DFT results

With r2SCAN, we obtain for rhombohedral AuCd2Ga (space group R3m) a resistivity times mean free path, ρλ (in the basal plane) of 10.97 10⁻¹⁶ Ω m² and a resistivity times mean free path, ρλ (along c) of 11.25 10⁻¹⁶ Ω m². With r2SCAN, we obtain for tetragonal W2RhCo (space group I4/mmm) a resistivity times mean free path, ρλ (in the basal plane) of 7.704 10⁻¹⁶ Ω m² and a resistivity times mean free path, ρλ (along c) of 8.982 10⁻¹⁶ Ω m². With LDA, we obtain for rock-salt zirconium nitride (space group Fm-3m) ((111) biaxial strain, ε = +3%) a resistivity times mean free path, ρλ (in the basal plane) of 6.980 10⁻¹⁶ Ω m², a resistivity times mean free path, ρλ (along c) of 6.768 10⁻¹⁶ Ω m², an energy relative to the unstrained cell of 27.16 meV/atom and a mean in-plane stress, positive in tension of 12.99 GPa. With PBEsol, we obtain for rhombohedral GaAlAs2 (space group R-3m) a resistivity times mean free path, ρλ (in the basal plane) of 9.576 10⁻¹⁶ Ω m² and a resistivity times mean free path, ρλ (along c) of 8.245 10⁻¹⁶ Ω m².